First-principles data

| Crystal | Space group | System | Functional | Remark | Result |
|---|---|---|---|---|---|
| reaction Nb(N(CH3)2)5* + H* → Nb(N(CH3)2)4* + HN(CH3)2* on Si-terminated NbSi2(10-12) | - | - | rev-vdW-DF2 | this method puts whole depositions too far uphill | ΔE_r (each adsorbed species calculated separately) -1.81 eV |
| a-HfO2 on a-InGaZnO4 | - | O atom (bonded to 2 Ga at 1.86 to 1.89 Å, 1 Hf at 2.26 Å and 1 In at 2.34 Å; 3.3 Å from the defect's centre; 2.0 Å into the amorphous InGaZnO4 from the interface) at interstitial H (charge +1; 0.4 Å into the amorphous HfO2 from the interface) in a stack | HSE06 ΔSCF | atoms' shifts narrowly missed their lab check; one small model of the interface; includes a wider rearrangement of the stack | oxygen 1s binding energy minus its average over the interior of the amorphous InGaZnO4 lacking the defect 0.83 eV |
| Al(C2H5)3 adsorbed on the Al-terminated θ-CuAl2(001) surface | - | - | rev-vdW-DF2 | this method missed its lab check | E_ad (negative = bound) -1.23 eV; formation energy referenced to solid Al and gas-phase CH4 and H2 3.18 eV |
| gaseous HfMe⁺ | - | singlet, cation of: methylhafnium | ωB97X-D3(BJ) | - | hafnium–carbon distance 2.086 angstrom |
| clean NiSi(010) (Pnma setting, b the shortest axis) | - | surface Ni atom (bonded to H and 4 Si, and to B of the adsorbate; 0.2 Å above the adsorbate-free surface's top heavy atom) beside reacted B2H6 (split into B2H5 (on Ni and Si) and H (on Si)), coverage 0.89 per nm² | PBEsol ΔSCF on r2SCAN+rVV10 geometries | its lab check passed, but had no case like this; the thin slab distorts; the surface is metastable, as it has a lower form; its calibration, in a metal, may not carry over; other products may be lower | E_B(Ni 2p3/2) (E_F = 0, calibrated to one experimental line) 853.05 eV |
| gaseous HfCl4 in the saturated vapor over solid HfCl4 | - | chain structure, space group P2/c, 2 formula units per primitive cell | r2SCAN-D4//rev-vdW-DF2 | the same calculation in rev-vdW-DF2 missed its lab check on differences between like compounds; melting and decomposition are ignored | equilibrium mole fraction at the temperature corresponding to a vapor pressure of 1 mmHg 1 |
| ZrO2 | P42/nmc | Se on O's site | HSE06 | the host's gap may be too narrow | transition level ε(2+/0) measured from the VBM 2.78 eV; transition level ε(2+/0) measured down from the CBM 2.95 eV |
| the reaction CH3CH2CH2C* → CH3CH2CHC* + H* on Ru(0001) | - | - | harmonic transition-state theory on r2SCAN+rVV10//rev-vdW-DF2 | the same calculation in rev-vdW-DF2 missed its lab check on barriers | base-10 logarithm of the forward reaction rate constant in s⁻¹ at 200 °C 11.0; base-10 logarithm of the forward reaction rate constant in s⁻¹ at 300 °C 11.4; base-10 logarithm of the forward reaction rate constant in s⁻¹ at 400 °C 11.6; log10 of the reverse rate constant in s⁻¹ at 300 °C, per site at unit coverages 7.5 |
| the gas-phase reaction Al(N(CH3)2)2F → AlH(N(CH3)2)F + CH3NCH2 | - | - | transition-state theory on ωB97M-V//PBE0-D3(BJ) with Lindemann falloff | this method missed its lab check on main-group rates | log10 of the first-order rate constant in s⁻¹ at 300 °C under 100 Pa of N2 -2.5 |
| gaseous SiMe2(OSiH3) | - | name: dimethyl(siloxo)silicon | B2GP-PLYP-D3(BJ)//ωB97X-D3(BJ) | not checked against measurements | vertical IP 7.36 eV; AIE 6.02 eV; vertical electron affinity (VEA) 0.39 eV; adiabatic electron affinity E_ea 1.08 eV; anion VDE 1.78 eV |
| α-cristobalite SiO2(101) with 4.9 single silanols per nm² | - | band of the skeletal bend at N bonded to two C and Si (mixed with the skeletal bend at Si bonded to two C, N and O; one mode per cell) at the reacting site after the step O-H* + SiMe2(NMe2)2 → O-SiMe2(NMe2)* + HNMe2, 1.6 nm² cell | r2SCAN+rVV10 | not checked against measurements; the product may have lower forms; less sure, as it couples to atoms that were held | infrared intensity per cell for polarization perpendicular to the surface 42 km/mol |
| solid Ga(C7H9O2)3 (C7H9O2 has SMILES CC(=O)C1=C([O-])CCC1) | - | molecular crystal, space group P21/c, 4 formula units per primitive cell, hypothetical packing copied from the Al analogue | rev-vdW-DF2 | this method missed its lab check on differences between like compounds; this functional's sublimation energies depend on the pseudopotentials | energy of sublimation in the static-lattice approximation 189.4 kJ/mol; subl. enthalpy (298 K, ΔE_static − 2RT approximation) 184.5 kJ/mol; rigid-molecule static sublimation energy (in-crystal molecular geometry) 195.8 kJ/mol; monomer relaxation energy E(optimized) − E(crystal geometry) -6.4 kJ/mol |
| InGaZnO4 with an amorphous structure | - | O atom (bonded to 2 In and 1 Ga; to 2 In, 1 Ga and 1 Zn without the defect; 3.93 Å from the defect) at interstitial H (charge -1; as a hydroxyl; nearest metals Ga at 2.3 Å, In at 2.4 Å, Ga at 2.4 Å, Ga at 2.6 Å and In at 3.0 Å) | r2SCAN | not checked against measurements; a learned potential made the glass; metals trap two of the electrons, and in HSE06 such forms are almost never as stable as charge +1; includes a lasting rearrangement of the glass; without the cell's charged background, about 0.2 eV higher per unit of positive charge; with the core hole its sign may differ | initial-state contribution to the O 1s binding energy shift from the average over O atoms in the defect-free film 0.39 eV; initial-state O 1s core-level binding energy shift relative to the same atom in the defect-free structure -0.20 eV |
| the aqueous cleavage of the Si-O bond of SiF3-OSi(OH)3 (a cluster model of SiO2) by water (helped by HF) | - | 3 further explicit waters, etchant at 1 mol/L, associative path | PBE0-D3(BJ)/SMD//B3LYP-D4 | this method missed its lab check | Gibbs free energy of association of the separated reactants into the reactant complex at 25 °C 17.7 kJ/mol; free energy of TS1 (Si–O formation with H transfer) relative to the isolated reactants at 25 °C 28.8 kJ/mol; Gibbs free energy of the first intermediate (adduct) relative to the separated reactants at 25 °C 16.8 kJ/mol; G(INT2, adduct) − G(separated reactants) at 25 °C 11.6 kJ/mol; Gibbs energy ΔG at 25 °C of the third intermediate (an adduct) referenced to infinitely separated reactants 31.6 kJ/mol; G_rel of the 4th TS (Si–O bond-breaking step, 25 °C, separated reactants as reference) 38.8 kJ/mol |
| ligand-exchange pathway from TiI4 + Zn(C2H5)2 to Ti(C2H5)I3 + Zn(C2H5)I in the gas phase | - | - | ωB97X-D3(BJ) | - | length of the reacting Ti–I bond in the first reactant 2.49 angstrom; Mayer bond order in reactant 1 of the Ti–I bond involved in the reaction 1.33; q_Hirshfeld(Ti) in the first reactant 0.17 e; length of the zinc–carbon bond that reacts in the second reactant 1.96 angstrom; Zn-C Mayer BO (reacting bond, reactant 2) 0.97; Hirshfeld charge on Zn in the second reactant 0.48 e |
| the reaction MoF2* + H* → MoF* + HF* on Si-terminated Mo3Si(110) | - | - | rev-vdW-DF2 | this method puts whole depositions too far uphill | ΔE_r (each adsorbed species calculated separately) 0.54 eV |